Calculated properties

Q: What does PBEsol give for the (101) surface plane of MnFeAl₄ [P4/mmm] (d_slab = 5.6 Å) (remark: doubtful)?
A: The net spin moment is 0.22 μB per atom.

Task: estimate the r2SCAN result for a neutral S vacancy (site 5 of 5) in W3MoS5Te3 [Pm] (24-atom cell) (remark: doubtful).
Answer: total spin moment per cell 0.125 Bohr magnetons and largest local spin magnetic moment μ_spin 0.141 Bohr magnetons

Task: estimate the PET-OMAD-S (machine-learned potential) result for MgSc₃In₂ [P3̄m1].
Answer: lowest zone-centre optic mode frequency (negative when imaginary) 56.97 cm^-1

Q: What does HSE06 give for the (100) surface plane of BaNiO₂ [Cmcm] (d_slab = 11.3 Å) (remark: doubtful: it includes the strain energy of another functional's geometry)?
A: The surface energy per unit area is 1.20 J/m^2.

Q: What does HSE06 give for a neutral Sn vacancy in AgAuSn [F-43m] (24-atom cell, from the pure elements) (remark: doubtful: it includes the strain energy of another functional's geometry)?
A: The E_form is 1.92 eV.

Task: estimate the BEEF-vdW result for a thin (100)-oriented layer of VW (around 8 angstroms thick, outermost vanadium swapped out for tantalum).
Answer: D(E) averaged from about 0.2 eV below to about 0.2 eV above E_F 1.066 states/eV per atom

Task: estimate the PBEsol result for a Ni-for-Co substitution (Ni(Co)) in ScFeCo₂C [P4/mmm] (substituted fraction x = 1/12).
Answer: substitutional energy 0.05 eV

Task: estimate the r2SCAN result for an In-for-Mg substitution (In(Mg)) in Sr₃Mg₂Cu₂As₄ [P3̄m1] (substituted fraction x = 1/8).
Answer: calculated occupied-unoccupied gap 0.000 eV and calculated width of the largest electronic gap close to E_F 0.208 eV

Q: What does r2SCAN give for the (101) surface of Nb4CoAs [P4/mcc] (5.9 Å film)?
A: The WF is 3.95 eV.

Task: estimate the optB88-vdW result for CaHf5Al2N2 [P-1] (far pair) (remark: doubtful: it includes the strain energy of another functional's geometry).
Answer: pairwise interaction energy ΔE_int (positive = repulsive) 0.099 eV

Task: estimate the r2SCAN result for a neutral N vacancy (V(N)) (next to 3 Sc and 1 Sn) in Sc₂ZnSnN₄ [Pm] (32-atom supercell, referenced to the pure elements).
Answer: E_form 2.98 eV

Q: What does LDA give for a Sb-for-Sn substitution (Sb(Sn)) in SnGeSi₂O₈ [P2/m] (substituted fraction x = 1/4) (remark: doubtful: it includes the strain energy of another functional's geometry)?
A: The substitutional energy is 2.66 eV.